First-principles data

Formula, System, Functional, Remark, Result
amorphous ternary oxide containing indium and zinc in a mole ratio of 5 to 1, "O atom (neighbours Zn at 1.93 Å (which has 4 O), Zn at 1.99 Å (4 O), In at 2.07 Å (6 O)), defect-free quenched configuration #2, spectral broadening 1 eV, measured ZnO peak used as the energy calibration standard", r2SCAN with half a core hole, such values missed their lab check; a learned potential made the glass, onset of the O K-edge absorption (where the cross-section reaches 0.25 Mb) 531.12 eV; centroid of the O K-edge absorption (over 528 to 548 eV) 538.36 eV; peak energy of the O K-edge absorption (1st of 5 peaks) 533.6 eV; peak energy of the O K-edge absorption (2nd of 5 peaks) 535.8 eV; peak energy of the O K-edge absorption (3rd of 5 peaks) 539.5 eV; peak energy of the O K-edge absorption (4th of 5 peaks) 543.5 eV
amorphous In-Ga-Zn oxide (In:Ga:Zn = 5:1:6), "O atom (of a hydroxyl; neighbours In at 2.18 Å (which has 5 O), In at 2.22 Å (6 O), In at 2.55 Å (6 O); H at 0.971 Å; 0.97 Å from the defect) at interstitial H (charge +1; as a hydroxyl; nearest metals In at 2.6 Å, In at 2.7 Å, In at 2.7 Å, Zn at 2.9 Å and Ga at 2.9 Å), 1 eV broadening, energy scale calibrated to ZnO's measured peak", LAK with a full core hole on r2SCAN geometries, such values missed their lab check; a learned potential made the glass; includes a lasting rearrangement of the glass, onset of the O K-edge absorption (where the cross-section reaches 0.25 Mb) 533.29 eV; centroid of the O K-edge absorption (over 528 to 548 eV) 539.02 eV; peak energy of the O K-edge absorption (1st of 3 peaks) 535.3 eV; peak energy of the O K-edge absorption (2nd of 3 peaks) 538.8 eV; peak energy of the O K-edge absorption (3rd of 3 peaks) 541.5 eV
amorphous ternary oxide containing gallium and zinc in a mole ratio of 5 to 1, "O atom (neighbours Ga at 1.89 Å (which has 4 O), Ga at 1.93 Å (4 O), Ga at 2.07 Å (4 O); 3.15 Å from the defect) at an O vacancy (charge +2; the missing O was bonded to 2 Ga and 2 Zn; nearest metals Ga at 2.2 Å, Ga at 2.4 Å, Zn at 2.5 Å, Zn at 2.8 Å and Ga at 3.4 Å), 1 eV broadening, energies calibrated against the measured ZnO peak", r2SCAN with a full core hole, such values missed their lab check; a learned potential made the glass, onset of the O K-edge absorption (where the cross-section reaches 0.25 Mb) 532.40 eV; centroid of the O K-edge absorption (over 528 to 548 eV) 538.20 eV; peak energy of the O K-edge absorption (1st of 3 peaks) 533.4 eV; peak energy of the O K-edge absorption (2nd of 3 peaks) 534.7 eV; peak energy of the O K-edge absorption (3rd of 3 peaks) 538.1 eV
amorphous In-Ga-Zn-O (In:Ga:Zn = 3:1:1), "O atom (neighbours In at 2.11 Å (which has 5 O), In at 2.16 Å (5 O), In at 2.26 Å (5 O), In at 2.52 Å (6 O)), defect-free quenched configuration #8, spectral broadening 1 eV, measured ZnO peak used as the energy calibration standard", r2SCAN with a full core hole, such values missed their lab check; a learned potential made the glass, onset of the O K-edge absorption (where the cross-section reaches 0.25 Mb) 531.03 eV; centroid of the O K-edge absorption (over 528 to 548 eV) 538.07 eV; peak energy of the O K-edge absorption (1st of 3 peaks) 532.8 eV; peak energy of the O K-edge absorption (2nd of 3 peaks) 538.3 eV; peak energy of the O K-edge absorption (3rd of 3 peaks) 544.3 eV
amorphous In-Ga-Zn-O (In:Ga:Zn = 2:3:1), "O atom (neighbours Ga at 1.87 Å (which has 4 O), In at 2.25 Å (5 O), In at 2.25 Å (5 O), In at 2.41 Å (6 O)), defect-free quenched configuration #5, spectral broadening 1 eV, measured ZnO peak used as the energy calibration standard", LAK with a full core hole on r2SCAN geometries, such values missed their lab check; a learned potential made the glass, onset of the O K-edge absorption (where the cross-section reaches 0.25 Mb) 531.73 eV; centroid of the O K-edge absorption (over 528 to 548 eV) 538.41 eV; peak energy of the O K-edge absorption (1st of 4 peaks) 533.1 eV; peak energy of the O K-edge absorption (2nd of 4 peaks) 536.0 eV; peak energy of the O K-edge absorption (3rd of 4 peaks) 540.7 eV; peak energy of the O K-edge absorption (4th of 4 peaks) 544.0 eV
amorphous ternary oxide containing indium and gallium in a mole ratio of 2 to 1, "O atom (of a hydroxyl; neighbours In at 2.03 Å (which has 4 O), In at 2.17 Å (6 O); H at 0.969 Å; 0.97 Å from the defect) at interstitial H (charge +1; as a hydroxyl; nearest metals In at 2.4 Å, In at 2.4 Å, In at 3.0 Å, Ga at 3.1 Å and Ga at 3.1 Å), 1 eV broadening, energies calibrated against the measured ZnO peak", r2SCAN with a full core hole, such values missed their lab check; a learned potential made the glass, onset of the O K-edge absorption (where the cross-section reaches 0.25 Mb) 532.76 eV; centroid of the O K-edge absorption (over 528 to 548 eV) 539.54 eV; peak energy of the O K-edge absorption (1st of 3 peaks) 535.3 eV; peak energy of the O K-edge absorption (2nd of 3 peaks) 540.0 eV; peak energy of the O K-edge absorption (3rd of 3 peaks) 546.4 eV
low-density amorphous InGaZnO4 (5.53 g/cm³), "O atom (neighbours In at 2.08 Å (which has 6 O), In at 2.12 Å (5 O), In at 2.22 Å (6 O)), defect-free quenched configuration #5, spectral broadening 1 eV, measured ZnO peak used as the energy calibration standard", r2SCAN with half a core hole, such values missed their lab check; a learned potential made the glass, onset of the O K-edge absorption (where the cross-section reaches 0.25 Mb) 531.02 eV; centroid of the O K-edge absorption (over 528 to 548 eV) 538.35 eV; peak energy of the O K-edge absorption (1st of 3 peaks) 532.9 eV; peak energy of the O K-edge absorption (2nd of 3 peaks) 540.6 eV; peak energy of the O K-edge absorption (3rd of 3 peaks) 544.2 eV
amorphous ternary oxide containing indium and zinc in a mole ratio of 1 to 2, "O atom (neighbours Zn at 2.00 Å (which has 3 O), Zn at 2.02 Å (4 O), In at 2.11 Å (4 O), In at 2.31 Å (6 O); 2.66 Å from the defect) at an O vacancy (charge 0; the missing O was bonded to 2 In and 2 Zn; nearest metals In at 1.8 Å, Zn at 1.8 Å, Zn at 2.5 Å, In at 2.7 Å and Zn at 3.1 Å), 1 eV broadening, energies calibrated against the measured ZnO peak", LAK with a full core hole on r2SCAN geometries, such values missed their lab check; a learned potential made the glass, onset of the O K-edge absorption (where the cross-section reaches 0.25 Mb) 531.35 eV; centroid of the O K-edge absorption (over 528 to 548 eV) 538.21 eV; peak energy of the O K-edge absorption (1st of 3 peaks) 534.2 eV; peak energy of the O K-edge absorption (2nd of 3 peaks) 539.9 eV; peak energy of the O K-edge absorption (3rd of 3 peaks) 545.8 eV
amorphous In-Ga oxide (In:Ga = 3:1), hydroxyl's O at interstitial H (charge +1), r2SCAN with a full core hole, such values missed their lab check; a learned potential made the glass; some sites aren't minima in HSE06; some sites include a lasting rearrangement of the glass, "onset of the O K-edge absorption (where the cross-section reaches 0.25 Mb, with 1 eV broadening, calibrated to ZnO's measured peak, mean over the 3 sites where it's bonded to 1 In and 1 Ga) 533.32 eV; centroid of the O K-edge absorption (over 528 to 548 eV, with 1 eV broadening, calibrated to ZnO's measured peak, mean over 33 sites) 539.30 eV; centroid of the O K-edge absorption (over 528 to 548 eV, with 1 eV broadening, calibrated to ZnO's measured peak, lowest of 33 sites) 538.81 eV; centroid of the O K-edge absorption (over 528 to 548 eV, with 1 eV broadening, calibrated to ZnO's measured peak, highest of 33 sites) 540.26 eV; scatter (1σ) of the centroid of the O K-edge absorption (over 33 sites) 0.32 eV; centroid of the O K-edge absorption (over 528 to 548 eV, with 1 eV broadening, calibrated to ZnO's measured peak, mean over the 9 sites where it's bonded to 2 In and 1 Ga) 539.49 eV"
amorphous ternary oxide containing gallium and zinc in a mole ratio of 1 to 1, "O atom (neighbours Ga at 1.89 Å (which has 4 O), Ga at 1.90 Å (4 O), Zn at 2.14 Å (4 O), Zn at 2.28 Å (5 O)), defect-free quenched configuration #4, spectral broadening 1 eV, measured ZnO peak used as the energy calibration standard", LAK with a full core hole on r2SCAN geometries, such values missed their lab check; a learned potential made the glass, onset of the O K-edge absorption (where the cross-section reaches 0.25 Mb) 532.68 eV; centroid of the O K-edge absorption (over 528 to 548 eV) 538.29 eV; peak energy of the O K-edge absorption (1st of 2 peaks) 535.2 eV; peak energy of the O K-edge absorption (2nd of 2 peaks) 537.4 eV
amorphous In-Ga-Zn-O (In:Ga:Zn = 1:4:1), "O atom (neighbours Ga at 1.82 Å (which has 4 O), Ga at 1.98 Å (5 O), In at 2.22 Å (5 O)), defect-free quenched configuration #7, spectral broadening 1 eV, measured ZnO peak used as the energy calibration standard", r2SCAN with a full core hole, such values missed their lab check; a learned potential made the glass, onset of the O K-edge absorption (where the cross-section reaches 0.25 Mb) 532.01 eV; centroid of the O K-edge absorption (over 528 to 548 eV) 538.67 eV; peak energy of the O K-edge absorption (1st of 3 peaks) 533.6 eV; peak energy of the O K-edge absorption (2nd of 3 peaks) 538.5 eV; peak energy of the O K-edge absorption (3rd of 3 peaks) 545.2 eV
amorphous ternary oxide containing indium and gallium in a mole ratio of 1 to 5, "O atom (neighbours Ga at 1.86 Å (which has 4 O), Ga at 1.92 Å (5 O), In at 2.05 Å (5 O)), defect-free quenched configuration #1, spectral broadening 1 eV, measured ZnO peak used as the energy calibration standard", r2SCAN with half a core hole, such values missed their lab check; a learned potential made the glass, onset of the O K-edge absorption (where the cross-section reaches 0.25 Mb) 532.04 eV; centroid of the O K-edge absorption (over 528 to 548 eV) 539.32 eV; peak energy of the O K-edge absorption (1st of 2 peaks) 533.3 eV; peak energy of the O K-edge absorption (2nd of 2 peaks) 538.0 eV
amorphous In-Ga-Zn-O (In:Ga:Zn = 2:1:1), "O atom (neighbours Ga at 1.83 Å (which has 4 O), Zn at 2.05 Å (4 O), In at 2.10 Å (6 O), Ga at 2.25 Å (5 O)), defect-free quenched configuration #6, spectral broadening 1 eV, measured ZnO peak used as the energy calibration standard", r2SCAN with a full core hole, such values missed their lab check; a learned potential made the glass, onset of the O K-edge absorption (where the cross-section reaches 0.25 Mb) 532.32 eV; centroid of the O K-edge absorption (over 528 to 548 eV) 538.53 eV; peak energy of the O K-edge absorption (1st of 2 peaks) 534.9 eV; peak energy of the O K-edge absorption (2nd of 2 peaks) 538.6 eV
amorphous ternary oxide containing indium and zinc in a mole ratio of 2 to 1, "O atom (neighbours Zn at 1.88 Å (which has 4 O), Zn at 2.01 Å (5 O), In at 2.12 Å (6 O); 2.95 Å from the defect) at an O vacancy (charge +2; the missing O was bonded to 2 In and 1 Zn; nearest metals In at 2.1 Å, Zn at 2.4 Å, In at 3.0 Å, Zn at 3.0 Å and In at 3.2 Å), 1 eV broadening, energies calibrated against the measured ZnO peak", r2SCAN with a full core hole, such values missed their lab check; a learned potential made the glass; includes a lasting rearrangement of the glass, onset of the O K-edge absorption (where the cross-section reaches 0.25 Mb) 531.04 eV; centroid of the O K-edge absorption (over 528 to 548 eV) 538.51 eV; peak energy of the O K-edge absorption (1st of 3 peaks) 534.0 eV; peak energy of the O K-edge absorption (2nd of 3 peaks) 539.3 eV; peak energy of the O K-edge absorption (3rd of 3 peaks) 544.8 eV
amorphous ternary oxide containing indium and gallium in a mole ratio of 1 to 1, "O atom (neighbours Ga at 1.88 Å (which has 4 O), Ga at 1.91 Å (4 O), In at 2.18 Å (5 O), In at 2.26 Å (5 O)), defect-free quenched configuration #8, spectral broadening 1 eV, measured ZnO peak used as the energy calibration standard", LAK with a full core hole on r2SCAN geometries, such values missed their lab check; a learned potential made the glass, onset of the O K-edge absorption (where the cross-section reaches 0.25 Mb) 533.08 eV; centroid of the O K-edge absorption (over 528 to 548 eV) 538.75 eV; peak energy of the O K-edge absorption (1st of 3 peaks) 534.8 eV; peak energy of the O K-edge absorption (2nd of 3 peaks) 536.9 eV; peak energy of the O K-edge absorption (3rd of 3 peaks) 541.0 eV
amorphous ternary oxide containing indium and gallium in a mole ratio of 1 to 2, "O atom (neighbours Ga at 1.78 Å (which has 4 O), In at 2.12 Å (6 O), In at 2.22 Å (6 O)), defect-free quenched configuration #8, spectral broadening 1 eV, measured ZnO peak used as the energy calibration standard", r2SCAN with half a core hole, such values missed their lab check; a learned potential made the glass, onset of the O K-edge absorption (where the cross-section reaches 0.25 Mb) 531.35 eV; centroid of the O K-edge absorption (over 528 to 548 eV) 538.70 eV; peak energy of the O K-edge absorption (1st of 3 peaks) 534.4 eV; peak energy of the O K-edge absorption (2nd of 3 peaks) 537.2 eV; peak energy of the O K-edge absorption (3rd of 3 peaks) 540.7 eV